First-principles data

[GGA-PBEsol] MnCu3Zn4 (P4/mmm, #123), +1.5% (100) biaxial strain, out-of-plane dimension fixed: electronic DOS in a window of about ±0.2 eV centered on the Fermi energy = 0.357 states/eV per atom, spin polarization ratio near the Fermi energy = -20.11 %, largest on-site spin moment = 2.735 Bohr magnetons, energy relative to the unstrained structure = 4.711 meV per atom, half-trace of the in-plane stress tensor (compression negative) = 4.151 GPa
[r2SCAN+rVV10] NiPt3O8 (P-3m1): hole effective mass mh* harmonically averaged over directions = 2.317 m0
[WC] TlGaF6 (R-3, #148) (remark: doubtful: it includes the strain energy of another functional's geometry): formation enthalpy = -2.16 eV atom⁻¹
[r²SCAN] MgPd4Pt4 (I4/mmm), on the lattice of MgPd4Au4: average nearest-neighbor distance = 2.783 Å, mean Pt-site bond distance (CN = 12) = 2.833 Å
[PET-OMat-S (machine-learned potential)] Ti5Mo3 (P4/mmm, #123): formation enthalpy = -0.05 eV atom⁻¹
[GGA-PBEsol] Rb2NaFeBr6 (Fm-3m) (remark: not the ground state): K0 = 20 GPa
[r2SCAN+D3(BJ)-ATM] Rh3Cu2Ag2 (I4/mmm): net magnetization = 0.07 μB per atom
[MACE-MPA-0 (machine-learned potential)] Nb2NiAl3 (R-3m, #166): lowest optical phonon frequency at Γ (imaginary shown as negative) = 103.8 cm-1